Simulation summary

hexagonal GaInO3 (P6_3/mmc, no. 194) was studied in DFT (PBEsol), where its lowest optical phonon at the zone centre (negative if imaginary) equals 82.19 cm⁻¹, its mean electronic relative permittivity equals 4.548 and its long-wavelength refractive index (mean over directions) equals 2.133.

Within DFT (PBE), trigonal TaWC (P3m1, no. 156) is found to have an energy of formation of -0.4 eV/atom.

Within DFT (PBEsol), KScZr2O6 (I-42m) is found to have an energy of formation of -3.1 eV/atom.

Within MACE-MPA-0 (machine-learned potential), trigonal Mg4GeSiO8 (P3m1, no. 156) is found to have an elastic constant C44 of 65.25 GPa.

Within GW (G₀W₀@PBE), cubic Tl2TeCl6 (Fm-3m, no. 225) (uniaxial ε_[001] = +2%, ε⊥ = 0) is found to have a computed band gap of 3.4 eV.

Within PBE0, trigonal ZrSnS3Se (P3m1, no. 156) is found to have a computed band gap of 1.8 eV.

Within PET-OMat-S+D3(BJ) (machine-learned potential), trigonal ordered Ge0.25Si0.75C (P3m1, no. 156) (under uniaxial strain of -1.5% in the [0001] direction) is found to have an energy relative to the unstrained cell of 4.010 meV/atom and a uniaxial stress, positive in tension of -7.907 GPa.

Within DFT-LDA, a two-dimensional (2D) nanosheet of CrSiTe3 is found to have a largest spin moment on one atom of 3.434 μB.